First-principles data

Within rev-vdW-DF2, the reaction tmm* + O* → CH2C(CH)CH2* + OH* on Ru(10-15) (tmm: trimethylenemethane) is found to have a C-H distance in the transition state (breaking bond) of 1.48 Å, a H-O distance in the transition state (forming bond) of 1.30 Å, a magnitude of the transition state's imaginary frequency (rigid slab) of 1612 cm-1, a net Bader charge on the adsorbate in the transition state of -1.27 e and a zero-point correction to the forward barrier of -0.21 eV.

*CH<sub>3</sub>C(CH<sub>2</sub>)CH<sub>2</sub> → *CH<sub>3</sub>C(CH)CH<sub>2</sub> + *H over Mo(110) was studied in rev-vdW-DF2, where its C-H distance in the transition state (breaking bond) equals 1.74 Å, its magnitude of the transition state's imaginary frequency (rigid slab) equals 844 cm-1, its net Bader charge on the adsorbate in the transition state equals -1.11 e and its zero-point correction to the forward barrier equals -0.15 eV.